With B2GP-PLYP-D3(BJ)//ωB97X-D3(BJ), we obtain for the gas-phase dissociation CHF2I → CF2I + H (remark: not checked against measurements) a BDE(0 K) of 4.08 eV.

With rev-vdW-DF2//r²SCAN+rVV10, we obtain for the etch step I(g) → I (on the site's own Ge), with the surface's Ge-I parted (the first reaction of I• near the Ge-Si back bond of (*Si)GeI3) on Si(111), with one H on each top Si atom (1.15 nm² cell) (remark: not checked against measurements; without the halogen atom's spin-orbit coupling) an adsorption energy before reaction (negative if bound) of -0.61 eV and an E(product) − E(separated reactants) of -0.63 eV.

Calculations on a vacancy on the gallium sublattice (V$_{\mathrm{Ga}}$) in beta-gallia (No. 12) (Ga sublattice position coordinated by 4 O atoms, mean separation 1.84 Å, total spin magnetization 2 μB (charge state -1), 1 μB (charge state -2), metastable state of the -1 defect) with hybrid DFT (HSE06) (remark: one charge is never the lowest (negative U); the carrier changes its orbital on the way; such barriers missed their lab check, and real ones can be far lower) yield an electron capture barrier from Marcus theory (initial charge state -1) of 0.42 eV.

Calculations on a freestanding (010)-oriented HfO$_2$ thin film 6 cation layers thick, cut from the ferroelectric orthorhombic Pca2_1 phase (P ∥ c, 2 H$_2$O(ads) per face, 26 Å² cell) with PBEsol on r²SCAN+rVV10 geometries (remark: not checked against measurements) yield an energy above the monoclinic bulk (space group P21/c), with H$_2$O referenced to the free molecule at 0 K of 5.7 meV per cation and a relative energy of the parent bulk polymorph, referenced to bulk monoclinic P21/c of 60.0 meV per cation.

Calculations on an O atom (neighbours Zn at 1.98 Å (which has 4 O), In at 2.12 Å (5 O), In at 2.17 Å (5 O), In at 2.26 Å (6 O)) in amorphous In-Ga-Zn oxide (In:Ga:Zn = 5:1:3) (defect-free, quenched sample 4, 1 eV broadening, energy scale calibrated to ZnO's measured peak) with r²SCAN with half a core hole (remark: not checked against measurements; a learned potential made the glass) yield an O K-edge XANES peak height (absolute cross section, peak 1 of 2) of 1.15 Mb and a σ$_{abs}$ at O K-edge peak 2 of 2 of 0.87 Mb.

Calculations on an O atom (of a hydroxyl; neighbours Zn at 2.01 Å (which has 4 O), Zn at 2.09 Å (5 O), In at 2.21 Å (6 O); H at 0.974 Å; 0.97 Å from the defect) at interstitial H (charge +1; as a hydroxyl; nearest metals Zn at 2.3 Å, Zn at 2.5 Å, Zn at 2.5 Å, In at 2.6 Å and Ga at 2.7 Å) in amorphous In-Ga-Zn-O (In:Ga:Zn = 1:1:4) (convolved with a 1 eV broadening function, energies calibrated on the observed peak of ZnO) with r²SCAN with half a core hole (remark: such values missed their lab check; a learned potential made the glass) yield an O K-edge onset energy (σ = 0.25 Mb) of 533.72 eV, an absorption-weighted mean photon energy ⟨E⟩ at the O K edge from 528 to 548 eV of 540.08 eV, a photon energy of the 1st of 3 absorption maxima at the oxygen K edge of 537.6 eV, an energy of the 2nd of 3 peaks in the O K-edge XANES of 539.4 eV and a hν at O K-edge XAS peak 3 of 3 of 545.0 eV.

With DFT (r2SCAN), we obtain for an O atom (bonded to 1 In and 3 Zn; 2.42 Å from the defect) at interstitial H (charge +1; as a hydroxyl; nearest metals Zn at 2.3 Å, Zn at 2.5 Å, In at 2.6 Å, Zn at 2.9 Å and In at 2.9 Å) in In-Zn-O in the amorphous phase (In:Zn at. ratio 1:1) (remark: such values missed their lab check; a learned potential made the glass) a NQCC C_Q for ¹⁷O of 1.21 MHz and a quadrupole asymmetry parameter η of 0.07.

With B2GP-PLYP-D3(BJ)//ωB97X-D3(BJ), we obtain for the gas-phase electron-impact dissociative ionization WOI$_2$ + e⁻ → O⁺ + WI$_2$ + 2e⁻ (remark: not checked against measurements) a reaction threshold energy from thermochemistry at 0 K of 21.56 eV.

With DFT (r2SCAN), we obtain for a Zn atom (bonded to 5 O; 3.34 Å from the defect) at interstitial H (charge -1; as H on metal; nearest metals Zn at 1.8 Å, In at 1.9 Å, Zn at 2.7 Å, Ga at 2.7 Å and In at 2.8 Å) in low-density amorphous structure of InGaZnO$_4$ at 5.24 grams per cubic centimetre (remark: not checked against measurements; a learned potential made the glass; usually not the lowest form at this charge; includes a lasting rearrangement of the glass; without the cell's charged background, about 0.2 eV higher per unit of positive charge; with the core hole its sign may differ) a Zn 1s binding energy shift without final-state effects, relative to the Zn average in the defect-free film of -0.01 eV and an initial-state zinc 1s core-electron binding energy minus that of the same atom without the defect of -0.05 eV.

With DFT (r2SCAN), we obtain for 4H-SiC:Bi (P63mc, [Bi] = 1.0×10²¹ cm⁻³, 2.08% of Si sites) (periodic supercell, dopant charge state q = 0, k site next to 4 C, undoped r2SCAN cell parameters, site point group 3m, SOC not included) (remark: not checked against measurements; another form is close in energy, and other methods may prefer it; its carriers are neither clearly free nor bound) a percentage contribution of bismuth to the conduction band minimum (CBM) of 5.9 % and an exchange splitting of the conduction band minimum (minority minus majority spin) of 0.007 eV.

With RPBE, we obtain for a 3-atom Mo cluster on Cu(100) (unreacted with the surface) (remark: the same calculation in r2SCAN+rVV10 missed its lab check) an energy of the heaped or upright form less the flat-lying form of 1.21 eV.

With harmonic transition-state theory on optB88-vdW//rev-vdW-DF2, we obtain for the Ir(CH$_2$CHCH$_2$)(CH$_2$CCH$_2$)* fragmentation step giving Ir(CH$_2$CHCH$_2$)* + CH$_2$CCH$_2$* on an Ir(111) slab (remark: the same calculation in rev-vdW-DF2 missed its lab check on barriers) a log10(k$_f$/s⁻¹) at 200 °C of 9.9, a log10(k$_f$/s⁻¹) at 300 °C of 10.6, a log10(k$_f$/s⁻¹) at 400 °C of 11.1 and a log10 k$_b$ (s⁻¹ per site, unit coverages) at 300 °C of 10.2.

Calculations on the diamond-cubic C Σ3 (110)/(114)[1$\bar{1}$0] ATGB with DFT (r2SCAN) (remark: from thin grains and few k-points, so it can be tenths of an eV off; the two grains' band edges are offset, which narrows the gap; may depend on the cell's size) yield an E$_{HO}$ − E$_{VBM}$(bulk) of -0.01 eV and a lowest unoccupied level with respect to the bulk conduction band bottom of -2.37 eV.

Calculations on the boron–hydrogen complex (B$_{\mathrm{Si}}$–H$_{\mathrm{i}}$) in beta-trisilicon tetranitride (No. 176) (in the q = 0 charge state) with DFT (r2SCAN) (remark: such values missed their lab check) yield an initial-state chemical shift of the Si 2p binding energy with respect to the defect-free host, averaged over 2 atoms located 2.8 Å from the center of the defect of -0.20 eV, an initial-state Si 2p core-level shift ΔE$_B$ with respect to the perfect crystal for the atom at 3.1 Å from the defect centre of -0.03 eV, an initial-state N 1s core-level shift ΔE$_B$ with respect to the perfect crystal for the atom at 3.2 Å from the defect centre of 0.03 eV, an initial-state Si 2p core-level shift ΔE$_B$ with respect to the perfect crystal for the atom at 3.5 Å from the defect centre of -0.07 eV, an initial-state Si 2p core-level shift ΔE$_B$ with respect to the perfect crystal for the atom at 3.6 Å from the defect centre of 0.11 eV and an initial-state Si 2p core-level shift ΔE$_B$ with respect to the perfect crystal for the atom at 3.7 Å from the defect centre of 0.07 eV.

With r²SCAN+rVV10, we obtain for Hf$_{0.5}$Zr$_{0.5}$O$_2$ in the tetragonal P42/nmc structure with Sr replacing 3.12% of the cations, charge-balanced by vacancies on 1.56% of the O sites (0% biaxial strain relative to the polar phase's (111) plane, lowest-energy orientation for this phase, one Zr$_{16}$Hf$_{15}$SrO$_{63}$ SQS cell) a volume per cation site of 33.55 Å^3 and a half the trace of the in-plane stress tensor (tensile positive) of -0.3 GPa.

Calculations on Y$_5$Pt$_3$ intermetallic (No. 193) (r2SCAN-relaxed structure) with r²SCAN + spin-orbit coupling + Boltzmann transport with a constant relaxation time (remark: the same calculation in r2SCAN missed its lab check on Hall coefficients for a constant mean free path; the mean Hall coefficient's sign depends on the scattering that is assumed; so anisotropic that a polycrystal's value can lie far from the mean) yield an ordinary low-field Hall coefficient R$_H$ for B ∥ a at 295 K (negative for electrons) of 4.63 ×10⁻¹⁰ m³/C, a low-field ordinary Hall coefficient R$_H$ at 295 K for B ∥ c of -11.5 ×10⁻¹⁰ m³/C and an orientationally averaged weak-field ordinary Hall coefficient at 295 K of -0.742 ×10⁻¹⁰ m³/C.